Simulation summary

Rh2ZnGe [P4/mmm], (110) surface, 4.2 Å film
functional: DFT (r2SCAN)
mean distance to the nearest neighbour: 2.558 Å
distance between the film's outermost nuclei: 2.293 Å
shortest distance between two atoms: 2.550 Å

NiIrBaAs2 [No. 119]
functional: DFT (PBEsol)
remark: without LO-TO splitting
highest zone-center phonon frequency: 244 cm-1

Sr3Li4Ge2N6 [No. 12], phosphorus atom occupying a nitrogen lattice site (5-fold site), on 1 of 18 sublattice sites
functional: vdW-DF
remark: doubtful: it includes the strain energy of another functional's geometry
substitution energy: 0.51 eV

Sn7CdO8 [No. 25]
functional: rVV10
formation energy: -1.37 eV/atom

CoKRb2H6 [No. 225], neutral vacancy on the hydrogen sublattice, 40 atoms/cell
functional: DFT (PBEsol)
net spin moment of the cell: 1 μB
largest spin moment on one atom: 0.478 μB

NiCo2La6(10-10) slab [No. 162], 11.9 Å thick layer
functional: AM05
work function: 2.00 eV

orthorhombic inverse perovskite Sr3SiO(100) slab, 7.1 Å thick layer
functional: DFT (PBEsol)
electron affinity: 1.81 eV

CdCu2SiSe4 [No. 31], tin atom occupying a selenium lattice site (site 2 of 3), on 1 of 16 sublattice sites
functional: hybrid DFT (HSE06)
computed widest gap near the Fermi level: 0.869 eV
computed gap between filled and empty levels: 0.869 eV

InSb-IV [No. 63], titanium atom occupying an indium lattice site (site 1 of 2), on 1 of 12 sublattice sites
functional: DFT (r2SCAN)
density of states within about 0.4 eV of the Fermi level: 0.455 states/eV per atom

Au8Pd3 [No. 12], silver atom occupying a gold lattice site (site 3 of 4), on 1 of 24 sublattice sites
functional: DFT (PBEsol)
substitution energy: -0.04 eV

ZnCuHf(11-20) slab [No. 187], 10.7 Å thick layer
functional: DFT (r2SCAN)
surface energy: 1.93 J/m2

Ga3In3P4As2 [No. 1], silicon atom occupying an arsenic lattice site (site 1 of 2), on 1 of 6 sublattice sites
functional: DFT (r2SCAN)
lattice constant a: 4.041 Å
lattice constant b: 8.177 Å
lattice constant c: 9.118 Å
mean distance from the doped site to its 4 nearest neighbours: 2.479 Å
change in volume per atom: -0.302 %

Al5S8(001) slab [No. 216], 9.8 Å thick layer
functional: hybrid DFT (HSE06)
density of states within about 0.2 eV of the Fermi level: 0.176 states/eV per atom

AlNaSe2(110) slab [No. 122], 7.0 Å thick layer
functional: hybrid DFT (HSE06)
surface energy: 0.44 J/m2

GaCo4CaSrB3 [No. 5]
functional: MACE-MPA-0 (machine-learned potential)
bulk modulus: 112 GPa

SnTi2 [No. 194], lutetium atom occupying a titanium lattice site (11-fold site), on 1 of 24 sublattice sites
functional: hybrid DFT (HSE06)
density of states within about 0.4 eV of the Fermi level: 0.469 states/eV per atom

YPdAs2 [C2/m], Zn substituting for Pd, 1 in 8
functional: DFT (r2SCAN)
remark: doubtful: the cells may differ in a second way, such as a distortion that only some of them made, so their differences needn't come from the stated change
density of states within about 0.4 eV of the Fermi level: 0.550 states/eV per atom

Al3Cu2 [No. 164]
functional: DFT (LDA)
density of states within about 0.4 eV of the Fermi level: 0.267 states/eV per atom

ordered GaP0.8Sb0.2 [No. 82], neutral oxygen interstitial, 30 atoms/cell
functional: PBEsol+D3(BJ)
computed widest gap near the Fermi level: 1.190 eV
computed gap between filled and empty levels: 1.190 eV

1T-SnSSe, 2D slab, 1 ML
functional: rev-vdW-DF2
hole mass (harmonic mean over directions): 0.351 m_e

AlPt6Ba2P(11-20) slab [No. 166], 6.5 Å thick layer
functional: MACE-MPA-0 (machine-learned potential)
surface energy: 0.92 J/m2

Ni2TiSi6 [No. 164], neutral vacancy on the silicon sublattice (next to 1 Ni, 3 Si and 3 Ti), 36 atoms/cell
functional: HISS
density of states within about 0.4 eV of the Fermi level: 0.212 states/eV per atom

ZnCu2GeS3Te [No. 8], neutral antisite zinc on the tellurium sublattice, 32 atoms/cell
functional: DD-PBE0+SOC
computed widest gap near the Fermi level: 0.527 eV
computed gap between filled and empty levels: 0.527 eV

Ga6P5As [No. 157], tin atom occupying a phosphorus lattice site (site 2 of 2), on 1 of 15 sublattice sites
functional: PBEsol+D3
remark: doubtful: it includes the strain energy of another functional's geometry
substitution energy: 1.92 eV